First-principles data

molybdenite (molybdenum disulfide) (P6_3/mmc), H_i–H_i, 2H polytype, at the measured lattice, charge 0, Ci symmetry by r²SCAN -> length of the defect's H-H bond 0.750 Å, total magnetic moment (spin contribution) 0 μ_B
quartz (silica) (P3_221), H_i–H_i, C2-symmetric defect with net charge 0 by PBEsol at r2SCAN's lattice -> length of the defect's H-H bond 0.756 Å
2H-tungsten diselenide, H_i–H_i, 2H polytype, at the measured lattice, charge 0, Ci but nearly C2h symmetry by HSE -> length of the defect's H-H bond 0.750 Å
theta-alumina, H_i–H_i, defect charge 0, Cs point symmetry by PBEsol at r2SCAN's lattice -> length of the defect's H-H bond 0.763 Å
diamond cubic silicon (Fd-3m), H_i–H_i, charge 0, nearly D2d symmetry by r²SCAN -> bond length r(H–H) in the defect center (64-site supercell, one k point) 0.767 Å, total magnetic moment (spin contribution) 0 μ_B
monoclinic zirconia (P2_1/c), H_i–H_i, C1-symmetric defect with net charge 0 by r²SCAN -> length of the defect's H-H bond 0.743 Å, total magnetic moment (spin contribution) 0 μ_B
ZB gallium arsenide, H_i–H_i, charge 0, Cs but nearly D2d symmetry by RPBE at r2SCAN's lattice -> bond length r(H–H) in the defect center (64-site supercell, one k point) 0.756 Å
HfSiO4 (I41/amd), interstitial H next to interstitial H, charge 0, C2 symmetry by r²SCAN -> length of the defect's H-H bond 0.730 Å, total magnetic moment (spin contribution) 0 μ_B